Computed values

compound & space group & system & method & remark & result \\
\hline
the reaction SiH2N(CH3)2* → SiHN(CH3)2* + H* on Mo(321) & - & - & harmonic transition-state theory on optB88-vdW//rev-vdW-DF2 & the same calculation in rev-vdW-DF2 missed its lab check on barriers & log10(k_1/s⁻¹), forward step, T = 200 °C 12.4; log10(k_1/s⁻¹), forward step, T = 300 °C 12.5; log10(k_1/s⁻¹), forward step, T = 400 °C 12.7; base-10 logarithm of the per-site reverse rate constant in s⁻¹ at 300 °C and unit coverages 7.6 \\
amorphous phase of Si2N2O & - & reaction Si-N + NH3 → Si-NH2 + H-N of one molecule with one Si-N bond, one 1.76 Å bond picked for low TS energy and forming Si–N–Si angles of 116° and 130°, with 2 O and 2 N on the attacked Si and 3 Si on the leaving N & transition-state theory on r²SCAN+rVV10 & not checked against measurements; a learned potential made the glass; rough, as the saddle's unstable mode wasn't resolved; no tunnelling or back reaction & log10 of the frequency factor in s⁻¹ at 900 °C, zero-point term included 13.1 \\
adsorbate-free Ru(0001) & - & Cl atom (bonded to 3 Ru of the surface; one of 2 alike) of the adsorbed product of the step MoO2Cl* → MoO2* + Cl* (earlier: MoO2Cl2 dissociates at its bond to Cl), adsorbate coverage of 0.99 per nm² & r²SCAN on r²SCAN+rVV10 geometries & the product may have lower forms & ground-state QTAIM charge of Cl -0.43 e; Q_Bader of Cl (final state, incl. core-hole charge) -0.01 e; extra electrons in the adsorbate's Bader volumes with the core hole relative to the ground state (overestimate of charge transfer) 0.65 \\
Al(CH3)2ClI* + TaI4* -> Ta(CH3)I4* + Al(CH3)ClI* on Al-terminated Al3Ta (110) & - & - & harmonic transition-state theory on rev-vdW-DF2 & this method missed its lab check on barriers; only an estimate, as no saddle converged & log10(k_f/s⁻¹) at 200 °C, per site at unit coverages -7.6; log10(k_f/s⁻¹) at 300 °C, per site at unit coverages -4.2; log10(k_f/s⁻¹) at 400 °C, per site at unit coverages -1.8; base-10 logarithm of the per-site reverse rate constant in s⁻¹ at 300 °C and unit coverages 2.2 \\
gadolinium-doped wurtzite GaN (16.7% of cation sites) & - & (0001) layer biaxially strained by -1%, one Ga40Gd8N48 quasirandom cell, no configurational averaging & DFT (r2SCAN) & not checked against measurements & static dielectric constant perpendicular to c at fixed strain 10.71; static dielectric constant along c at fixed strain 12.44 \\
InGaZnO4 & P2/m & Hf on In's site next to a vacancy of Ga, Ga and Zn ordered in rows, charge -1, spin 1/2, on the In site with 6 O at a mean 2.19 Å, about C1 symmetry, nucleus: Ga with 5 O at 1.80 to 2.17 Å, 2.17 Å from the atom with the most spin & DD-PBE0 on HSE06 geometries & - & ⁶⁹Ga quadrupole coupling constant -21.2 MHz; Voronoi atomic spin population ρ -0.005 electrons \\
gas-phase reaction Rh(EtCp)(chd) → Rh(cyclo[CH2CHCHCHCHCH]) + EtCpH & - & EtCpH: 1-ethylcyclopentadiene, chd: 1,3-cyclohexadiene & optB88-vdW//PBE0-D3(BJ) & the same calculation in ωB97M-V missed its lab check on main-group barriers; the saddle lies below the separated products & Eyring activation enthalpy at 298 K (single step) 240.1 kJ/mol \\
O-atom transfer PtCl2(CO)(g) + N2O(g) → PtOCl2(CO)(g) + N2(g) & - & - & ωB97M-V//ωB97X-D3(BJ) & this method missed its lab check on activation energies; strong spin-orbit coupling is left out & ΔH_TS (T = 298 K, triplet, step 1/2, rel. to separated reactants) 198.7 kJ/mol \\